First-principles data

Formula & Space group & Functional & Computed band gap [eV] \\
\hline
SrTa2N4 & Cmcm & DFT-r2SCAN & 0.60 \\
cobalt borate phosphate & Cm, monoclinic & r2SCAN+U & 3.44 \\
Y₄Ni₃Pb₄ & R3, rhombohedral & DFT-r2SCAN & 0.00 \\
NaGaSn₂N₄ & I-42m, tetragonal & DFT-HSE06 & 1.58 \\